Simulation summary

With r2SCAN+rVV10, we obtain for Pmmn Cu3Al(001) on P63/mmc MoSe2(0001) a shortest interatomic distance across the interface of 2.43 Å and a dipole-induced potential shift at the interface of 0.25 eV.
With r2SCAN+rVV10, we obtain for the cubic ScAl<sub>3</sub>(110)/tetragonal CuInS<sub>2</sub>(110) interface a shortest interatomic distance across the interface of 2.46 Å and a dipole-induced potential shift at the interface of -1.24 eV.
Calculations on the YIn/GaN(000-1) interface with r2SCAN yield a specific interface energy γ<sub>i</sub> of 0.28 J/m².
Calculations on Im-3m Ta(110) on P63/mmc BaNiO3(11-20) with r2SCAN+rVV10 with HSE06 band edges (remark: this method failed a lab check: a barrier's change between two metals on one substrate) yield a φ<sub>Bn</sub> of 0.39 eV and a φ<sub>Bp</sub> of 2.80 eV.